Calculated properties

4H-SiC(000-1) surface with every top C atom bearing one H, once 6.1 HCl/nm² have been adsorbed, removal of one surface atom as SiCl3(g), cell area 0.98 nm² by HSE06//r2SCAN+rVV10 (remark: not checked against measurements; a rebuilt layer, which a real surface needn't reach; an upper bound; on the hexagonally stacked one of this polytype's two terraces) → energy of removal at the most favourable site found, using surface ligands where any are needed 2.33 eV
HfN(100) slab, initially bare, with F surface coverage of 14.7 atoms per square nanometre, removal of one surface atom as HfF(g), cell area 0.81 nm² by RPBE//r2SCAN+rVV10 (remark: not checked against measurements; a rebuilt layer, which a real surface needn't reach; an upper bound; r2SCAN+rVV10's magnetism here may be an artefact) → energy of removal at the most favourable site found, using surface ligands where any are needed 6.24 eV
bare Ag(111) following oxygen adsorption, 10.4 × 10¹⁴ cm⁻² O added, removal of one surface atom as Ag(g), cell area 0.86 nm² by rev-vdW-DF2//r2SCAN+rVV10 (remark: not checked against measurements; a rebuilt layer, which a real surface needn't reach; an upper bound) → energy of removal at the most favourable site found, using surface ligands where any are needed 2.91 eV
bare Ir(100) following fluorine adsorption, 3.4 × 10¹⁴ cm⁻² F added, removal of one surface atom as Ir(g), cell area 1.18 nm² by rev-vdW-DF2//r2SCAN+rVV10 (remark: not checked against measurements; an upper bound) → energy of removal at the most favourable site found, using surface ligands where any are needed 8.19 eV
GaN (10-10) slab, F-capped at every top Ga and H-capped at every top N, with 1.0 HF/nm² adsorbed, removal of one surface atom as GaF3(g), cell area 0.99 nm² by r2SCAN+rVV10 (remark: not checked against measurements; an upper bound) → energy of removal at the most favourable site found, using surface ligands where any are needed 4.41 eV
initially pristine α-quartz SiO2(0001) siloxane surface in which 2.8 oxygen atoms per nm² have each been exchanged for 2 F, removal of one surface atom as SiF4(g), cell area 1.44 nm² by RPBE//r2SCAN+rVV10 (remark: not checked against measurements; an upper bound) → energy of removal at the most favourable site found, using surface ligands where any are needed 5.11 eV
initially bare Cu(111), after adsorbing 18.2 Br per nm², removal of one surface atom as Cu(g), 0.66 nm² cell by r2SCAN+rVV10 (remark: not checked against measurements; a lower structure may exist; a rebuilt layer, which a real surface needn't reach; an upper bound; r2SCAN+rVV10's magnetism here may be an artefact) → energy of removal at the most favourable site found, using surface ligands where any are needed 3.96 eV
diamond(111), with one H on each top C atom, after replacing 9.1 H per nm² by Cl, removal of one surface atom as CCl4(g), cell area 0.88 nm² by r2SCAN+rVV10 (remark: not checked against measurements; an upper bound; its electronic state is in doubt) → energy of removal at the most favourable site found, using surface ligands where any are needed 6.58 eV
HCl-adsorbed hydroxylated hexagonal La2O3(0001) (6.7 HCl nm⁻², rearranged OH termination), removal of one surface atom as H2O(g), cell area 1.20 nm² by RPBE//r2SCAN+rVV10 (remark: not checked against measurements; a rebuilt layer, which a real surface needn't reach; an upper bound) → energy of removal at the most favourable site found, using surface ligands where any are needed 1.20 eV
hydroxylated MgO(111) surface (13.1 bridging OH per nm²) after adsorption of 6.6 HCl per nm², removal of one surface atom as MgCl2(g), cell area 0.92 nm² by rev-vdW-DF2//r2SCAN+rVV10 (remark: not checked against measurements; a rebuilt layer, which a real surface needn't reach; an upper bound) → energy of removal at the most favourable site found, using surface ligands where any are needed 2.74 eV
Ge(110) terminated with 1 ML H (one per top Ge atom) and loaded with 2.2 HCl/nm², removal of one surface atom as GeH3(g), cell area 1.36 nm² by r2SCAN+rVV10 (remark: not checked against measurements; a rebuilt layer, which a real surface needn't reach; an upper bound) → energy of removal at the most favourable site found, using surface ligands where any are needed 2.93 eV
C54-TiSi2(001), restructured from the clean surface, after adsorbing 23.0 F per nm², removal of one surface atom as TiF4(g), cell area 1.57 nm² by r2SCAN+rVV10 (remark: not checked against measurements; a rebuilt layer, which a real surface needn't reach; an upper bound; r2SCAN+rVV10's magnetism here may be an artefact) → energy of removal at the most favourable site found, using surface ligands where any are needed 3.50 eV
bare Au(111) following chlorine adsorption, 13.7 × 10¹⁴ cm⁻² Cl added, removal of one surface atom as AuCl2(g), cell area 0.87 nm² by r2SCAN+rVV10 (remark: not checked against measurements; a rebuilt layer, which a real surface needn't reach; an upper bound) → energy of removal at the most favourable site found, using surface ligands where any are needed 1.99 eV
NbN(100) slab, initially bare, with H surface coverage of 20.6 atoms per square nanometre, removal of one surface atom as NH3(g), cell area 0.78 nm² by rev-vdW-DF2//r2SCAN+rVV10 (remark: not checked against measurements; a rebuilt layer, which a real surface needn't reach; an upper bound) → energy of removal at the most favourable site found, using surface ligands where any are needed 1.04 eV
initially bare Rh(111), after adsorbing 8.0 O per nm², removal of one surface atom as Rh(g), 0.75 nm² cell by rev-vdW-DF2//r2SCAN+rVV10 (remark: not checked against measurements; an upper bound; r2SCAN+rVV10's magnetism here may be an artefact) → energy of removal at the most favourable site found, using surface ligands where any are needed 7.25 eV